Computed values

1. triiron silicide (Fm-3m, no. 225): HSE06 hybrid DFT (remark: doubtful: the run may have ended in a false, metastable or unconverged electronic or spin state) density of states within about 0.4 eV of the Fermi level 0.583 states/eV per atom, spin polarisation near the Fermi level -61.42 %
2. Ca2MgPt4Al3 (P-4m2), Zn substituting for Mg, 1 in 4: HSE06 hybrid DFT density of states within about 0.4 eV of the Fermi level 0.334 states/eV per atom
3. IrAl2 (P31m, no. 157): OFR2 density of states within about 0.4 eV of the Fermi level 0.251 states/eV per atom
4. Co3Pt4Ni (I4/mmm), neutral Ni-on-Co antisite (next to 4 Ni and 8 Pt), 32-atom cell: DFT (PBEsol) density of states within about 0.4 eV of the Fermi level 1.221 states/eV per atom, spin polarisation near the Fermi level -45.38 %, net spin moment of the cell 30.2 μB, largest spin moment on one atom 1.919 μB
5. VZn2Ga (P4/mmm, no. 123), neutral Zn on the Ga site (Zn_Ga), 32-atom cell: HSE06 hybrid DFT density of states within about 0.4 eV of the Fermi level 0.251 states/eV per atom
6. Ti2Ni9Zn (P4/mmm, no. 123), neutral Ti on the Zn site (TiZn), 48-atom cell: mTASK density of states within about 0.4 eV of the Fermi level 0.507 states/eV per atom, spin polarisation near the Fermi level -39.06 %, net spin moment of the cell 3.38 μB, largest spin moment on one atom 0.491 μB
7. LaIrCoSi2 (I-4m2, no. 119): r²SCAN+rVV10 density of states within about 0.4 eV of the Fermi level 0.480 states/eV per atom
8. Y6SbP2Se3 (P-1, no. 2): HSE12s density of states within about 0.4 eV of the Fermi level 0.282 states/eV per atom
9. TiPd2 (I4/mmm, no. 139): TASK density of states within about 0.4 eV of the Fermi level 0.544 states/eV per atom
10. Mg4As3 (I-43d, no. 220), neutral vacancy on the As sublattice (VAs), 56-atom cell: optB88-vdW density of states within about 0.4 eV of the Fermi level 0.399 states/eV per atom
11. Zr4Co7Ge3Si3 (R3m, no. 160), neutral vacancy on the Co sublattice (VCo) (12-fold site), 34-atom cell: DFT (PBEsol) (remark: doubtful: the average over energy may be far from the value at the Fermi level itself, and can even change the other way) density of states within about 0.4 eV of the Fermi level 0.527 states/eV per atom
12. Ti8C5 (R-3m, no. 166): mTASK density of states within about 0.4 eV of the Fermi level 0.422 states/eV per atom